Within DFT-r2SCAN, P substituting for Al at the Σ5 (210)[001] symmetric tilt grain boundary in CsCl-type NiAl (substituting for Al 3.5 Å from the boundary plane, one solute atom per 0.73 nm²) (remark: not checked against measurements) is found to have a segregation energy from a substitutional site in bulk NiAl (negative if bound) of -0.30 eV.